DFT results

Within ωB97M-V//r2SCAN+rVV10, the reaction O-H* + ZrCp(NMe2)3 → O-Zr(C5H5)(NMe2)2* + HNMe2 (first ligand exchange) on hydroxylated α-cristobalite SiO₂(101) with 4.9 single silanols per nm² (1.63 nm² cell) (remark: r2SCAN+rVV10 missed its lab check on barriers; a barrierless path may exist; a higher saddle may lie on the way; the saddle covers only a later part of the step) is found to have an activation barrier (from the start of the path) of 0.16 eV, a transition-state energy (relative to the separated reactants) of -1.20 eV, a reverse barrier (from the adsorbed products) of 0.39 eV and an overall barrier (largest rise from any state to a later one, desorption included) of 0.16 eV.
Within rev-vdW-DF2//r2SCAN+rVV10, the etch step *AlF3 + HF(g) → *AlF3-F + H (on 1 O) (HF splitting its H-F bond) on fluorinated α-Al2O3(0001), with 15.3 bridging F per nm² (1.37 nm² cell) (remark: not checked against measurements; a lower path may exist; a surface atom is also pulled from its site) is found to have an activation barrier (from the adsorbed state) of 3.88 eV and a transition-state energy (relative to the separated reactants) of 3.75 eV.
The etch step (*Ge)2(*GeH)SiF + HF(g) → (*Ge)(*GeH)SiF2 + *GeH (HF breaking the Si-Ge back bond) on hydrogen-passivated Si₀.₅Ge₀.₅(100)-2×1 surface with a single H bonded to every dimer atom (at the Si that starts bonded to F at 1.61, Ge at 2.38, Ge at 2.39 and Ge at 2.45 Å, whose 2.39 Å bond breaks, 1.22 nm² cell) was studied in r2SCAN+rVV10 (remark: this method missed its lab check on barriers; one random arrangement of the alloy), where its activation barrier (from the adsorbed state) equals 1.47 eV, its transition-state energy (relative to the separated reactants) equals 1.09 eV and its reverse barrier equals 1.92 eV.
Within optB88-vdW//r2SCAN+rVV10, the reaction N-H* + SiH2(NEt2)2 → N-SiH2(NEt2)* + HNEt2 (SiH2(NEt2)2 = bis(diethylamino)silane) on amorphous Si₃N₄, surface groups: 4.3 NH₂/nm² + 4.3 NH/nm² (2.33 nm² cell) (remark: r2SCAN+rVV10 missed its lab check on barriers; its edge-sharing tetrahedra may be unusually reactive; one patch of a glass that a learned potential made; the slab has a lower form) is found to have an activation barrier (from the adsorbed state) of 1.44 eV and a transition-state energy (relative to the separated reactants) of 0.32 eV.